GaBAs2 (P3m1) (+2.4% biaxial strain in the (0001) plane) was studied in r2SCAN, where its calculated E_g equals 0.20 eV. When unstrained BaTiO3 (perovskite, P4mm) is measured, the band gap is 3.3 eV (approximate). BaTiO3 (Amm2) (+3% shear strain between [010] and [001]) was studied in LDA+U, where its calculated E_g equals 2.49 eV. Within r2SCAN-L, tetragonal Zr₂TiAu (No. 123) (biaxially strained by -1.6% in the (100) plane) is found to have a calculated E_g of 0.00 eV. In the lab, unstrained PdSn (B31, Pnma) shows a band gap of 0 eV (a metal, no gap). Within SCAN, hexagonal PdSn (No. 194) (lattice fixed to that of AuSn) is found to have a calculated E_g of 0.00 eV.